First-principles data

At the PBEsol on HSE06 geometries level, a substitutional Ag impurity in Si (charge 0, spin 1/2, about Cs symmetry, nucleus: Si with 3 Si at 2.32 to 2.35 Å and 1 Ag at 2.48 Å, 3.97 Å from the atom with the most spin) (remark: not the lowest state that a search found; not HSE06's ground state; may be spin-contaminated; sensitive to the k-mesh; rough, as it's sensitive to the k-mesh; the isotropic part lacks core polarization) shows an isotropic ²⁹Si hyperfine coupling a of 86.2 MHz and an axial ²⁹Si hyperfine coupling b (A∥ = a + 2b) of 24.0 MHz.
According to DD-PBE0 on HSE06 geometries, Ti at the Si position in sinoite (Si2N2O) (charge -2, spin 1, about C1 symmetry, nucleus: Si with 1 O at 1.64 Å and 3 N at 1.65 to 1.75 Å, 3.07 Å from the atom with the most spin) (remark: this charge is never the stable one; the ground state is unsure; the isotropic part lacks core polarization) has an isotropic ²⁹Si hyperfine coupling a of -22.1 MHz and an axial ²⁹Si hyperfine coupling b (A∥ = a + 2b) of -0.82 MHz.
At the r2SCAN on HSE06 geometries level, Ga on Si's site in 4H-SiC (P63mc) (4H polytype, charge 0, spin 1/2, on the hexagonal site of Si, about C1 symmetry, nucleus: Si with 4 C at 1.85 to 1.89 Å, 1.85 Å from the atom with the most spin) (remark: the isotropic part lacks core polarization) shows an isotropic ²⁹Si hyperfine coupling a of 12.2 MHz and an axial ²⁹Si hyperfine coupling b (A∥ = a + 2b) of 0.27 MHz.
According to PBEsol on HSE06 geometries, a B–vacancy defect pair (B(Si)–V(N)) in beta-Si3N4 (charge +1, spin 1/2, on the N site with 3 Si at a mean 1.73 Å, about Cs symmetry, nucleus: Si with 3 N at 1.69 to 1.70 Å, with the most spin, mean of 2 alike) (remark: this charge is never the stable one; the isotropic part lacks core polarization) has an isotropic ²⁹Si hyperfine coupling a of -226 MHz and an axial ²⁹Si hyperfine coupling b (A∥ = a + 2b) of -23.1 MHz.
According to DD-PBE0 on HSE06 geometries, an O interstitial in α-quartz SiO2 (charge +1, spin 1/2, about C1 symmetry, nucleus: Si with 4 O at 1.58 to 1.77 Å, 2.65 Å from the atom with the most spin) (remark: the isotropic part lacks core polarization) has an isotropic ²⁹Si hyperfine coupling a of 13.1 MHz and an axial ²⁹Si hyperfine coupling b (A∥ = a + 2b) of -0.64 MHz.
According to HSE06, a B–vacancy defect pair (B(Si)–V(Si)) in zinc-blende SiGe (an ordered alloy, charge -1, spin 1, about Cs symmetry, nucleus: Si with 4 Ge at 2.40 to 2.42 Å, 2.42 Å from the atom with the most spin, mean of 2 alike) (remark: the isotropic part lacks core polarization) has an isotropic ²⁹Si hyperfine coupling a of -13.7 MHz and an axial ²⁹Si hyperfine coupling b (A∥ = a + 2b) of -3.00 MHz.
According to r2SCAN on HSE06 geometries, F at the O position in zircon-type HfSiO4 (charge 0, spin 1/2, about Cs symmetry, nucleus: Si with 4 O at 1.64 to 1.66 Å and 1 Si at 2.66 Å, 2.66 Å from the atom with the most spin) (remark: this charge is never the stable one; the isotropic part lacks core polarization) has an isotropic ²⁹Si hyperfine coupling a of -0.20 MHz and an axial ²⁹Si hyperfine coupling b (A∥ = a + 2b) of -7.22 MHz.